According to r2SCAN+rVV10, the reaction SiH2(g) + H* → SiH3* (insertion in a surface bond) at a surface Si atom on H-covered Si(001)-2×1, strained by −3.0% in its plane (2.22 nm² cell) (remark: a structure isn't fully relaxed) has a zero-point vibrational energy (ZPVE) correction to the adsorption energy of the reactant before it reacts of 0.10 eV and a zero-point energy correction to the reaction energy from the separated reactants to the product of 0.15 eV.